Computed values

CaNi2InZn2 (P-3m1), on the lattice of CaNi2AgZn2
functional: LDA
average DOS within approximately ±0.2 eV of the Fermi level: 0.411 states/eV per atom

cubic BaPt4Ga (F-43m, No. 216)
functional: rSCAN
average DOS within approximately ±0.2 eV of the Fermi level: 0.281 states/eV per atom